crystal & space group & case & functional & remark & result & experiment \\
\hline
C2 Nb1 Si1 & P3m1 & - & PET-MAD-S 1.6 (machine-learned potential) & without LO-TO splitting & highest-frequency Γ mode without LO–TO splitting 755 1/cm & - \\
Nb1 O10 Ta3 & Pmm2 & biaxial ε∥ = -1%, (100) plane & DFT-PBE & - & computed band-gap energy 1.80 eV & - \\
Se2 Ta1 & - & 2D sheet, uniaxial strain of +2% in the sheet plane, transverse to the shortest primitive vector, no Poisson relaxation & DFT-PBE & - & vacuum work function 5.45 eV & - \\
Sn & P6/mmm & - & DFT-PBEsol & - & θD^el 198.4 K & Sn (phase not stated): Debye temperature 195 K (calorimetric, low-temperature limit) \\